First-principles data

tungsten disilicide (No. 71), Zn at the Si position, -0.5% biaxial strain in the (100) plane, 1/18 doping by DFT-PBE (remark: doubtful) → density of states N(E) averaged over approximately EF ± 0.4 eV 0.212 states/eV per atom
alpha-tin, substitutional Ga, 1-in-32 replacement by DFT-PBEsol → density of states N(E) averaged over approximately EF ± 0.4 eV 0.112 states/eV per atom
Sn2Ge3Si3 (No. 156) by DFT-r2SCAN → density of states N(E) averaged over approximately EF ± 0.4 eV 0.044 states/eV per atom
Ru9Hg3BC2 (No. 164) by DFT-PBE → density of states N(E) averaged over approximately EF ± 0.4 eV 1.080 states/eV per atom, spin polarisation near the Fermi level -17.21 %, largest local spin magnetic moment μ_spin 0.479 μB, ΔE_mix vs. Pm-3m Ru3HgC and Pm-3m Ru3HgB 0.614 meV per atom
ThBiSe (No. 129), Y at the Th position, 1-in-8 replacement by DFT-PBEsol (remark: doubtful) → density of states N(E) averaged over approximately EF ± 0.4 eV 0.537 states/eV per atom
Pt5Rh3 (I4/mmm) by DFT-PBE (remark: doubtful: the average over energy may be far from the value at the Fermi level itself, and can even change the other way) → density of states N(E) averaged over approximately EF ± 0.4 eV 1.660 states/eV per atom
GaAlNAs (No. 26) by revTPSS → density of states N(E) averaged over approximately EF ± 0.4 eV 0.032 states/eV per atom
B2 TiFe, Ru at the Fe position, 1-in-16 replacement by DFT-r2SCAN → density of states N(E) averaged over approximately EF ± 0.4 eV 0.266 states/eV per atom